With LC-ωPBE, we obtain for RbCrSe2O8 (space group P-3) a computed energy band gap of 10.55 eV. Calculations on TaMnNi2 (space group No. 123) with HSE yield a computed energy band gap of 0.00 eV. With rMS-RPBEl, we obtain for PbTi2SiO6 (space group Fm-3m) (at 8 GPa) a computed energy band gap of 1.74 eV. With HSE, we obtain for MgSc2Se2S2 (space group No. 5) a computed energy band gap of 3.25 eV. With TM, we obtain for Hf2Ti2IrCu (space group P4/mmm) (-3.6% biaxial strain in the (001) plane, other dimensions held) a computed energy band gap of 0.00 eV. Calculations on RuAl3 (space group No. 194) (+2% biaxial strain in the (11-20) plane) with DFT-LDA yield a computed energy band gap of 0.00 eV. With r2SCAN+SOC, we obtain for Sr6IrO (space group P-31m) (+1.6% uniaxial strain along [0001]) a computed energy band gap of 0.00 eV. Calculations on V2IrCo (space group R-3m) with HSE12s (remark: not the ground state) yield a computed energy band gap of 0.00 eV. Calculations on Ti3S4Te2 (space group No. 164) (-2.25% biaxial strain in the (0001) plane) with HSE06+D3(BJ) yield a computed energy band gap of 0.00 eV. With r2SCAN+rVV10, we obtain for WOBr2I2 (space group P1) a computed energy band gap of 0.51 eV. With HSE, we obtain for Co4Pt5Cu (space group P4/mmm) (+3% biaxial strain in the (001) plane) a computed energy band gap of 0.00 eV. With HISS+SOC, we obtain for Ti2PtSiGe (space group No. 87) a computed energy band gap of 0.00 eV. Calculations on Fe6Si (space group No. 166) (no spin) with DFT-LDA yield a computed energy band gap of 0.00 eV. With rev-vdW-DF2, we obtain for TaSe2 (space group No. 166) (+2.4% uniaxial strain along [1-100]) a computed energy band gap of 0.00 eV. Experimentally, unstrained TaSe2 (phase not stated) has a band gap of 0 eV (a metal, no gap). Calculations on Sr3Ga3Si2SbO14 (space group No. 150) with WC yield a computed energy band gap of 3.64 eV. Calculations on LiIBr2 (space group No. 166) with HSE yield a computed energy band gap of 1.87 eV. Calculations on AuTaNbSb3 (space group No. 24) with HSE yield a computed energy band gap of 0.00 eV. With HSE, we obtain for Hf5Mo4 (space group P-3m1) a computed energy band gap of 0.00 eV. With HSEsol, we obtain for Fe3Co4Pd3 (space group No. 156) a computed energy band gap of 0.00 eV. With DFT-LDA, we obtain for SnAt2 (space group No. 166) (on the lattice of PbAt2) a computed energy band gap of 0.92 eV. With TM, we obtain for Co2Pt2Ni (space group Imm2) a computed energy band gap of 0.00 eV. Calculations on FePt6Ag (space group No. 123) with GGA-PBEsol yield a computed energy band gap of 0.00 eV. Calculations on RuFeP2 (space group No. 11) (-0.5% biaxial strain in the (001) plane) with r²SCAN yield a computed energy band gap of 0.00 eV. Calculations on SrCaBeP2 (space group No. 36) with GGA-PBEsol yield a computed energy band gap of 0.59 eV.